1. Sc6TeO12 (space group R-3, rhombohedral), point defect Mg_Sc: r2SCAN with HSE06 band edges (remark: further charges may be stable) number of unpaired electrons in the +1 charge state 0.00, number of unpaired electrons in the 0 charge state 1, number of unpaired electrons in the -1 charge state 0.00
2. Sr3NiPtO6 (space group R-3c), (01-12) surface, ending in O over Sr and, on the other side, ending in O over SrNi: r2SCAN+U surface energy averaged over both terminations 1.21 J/m2, E_CBM − ESS (lowest unoccupied surface state) 1.76 eV, mean tensile surface stress averaged over in-plane directions 0.7 N/m
3. Ti2ZnB2 (space group Cmmm, orthorhombic), (0 0 1) face, outermost layer 2 Ti, subsurface ZnB2: r2SCAN meta-GGA work function Φ 4.09 eV
4. AgInTeSe (space group Cc, monoclinic), point defect N_Se: r2SCAN+rVV10 with HSE06 band edges (0/-) defect level above the top of the valence band 0.04 eV, (0/-) defect level below the bottom of the conduction band 0.88 eV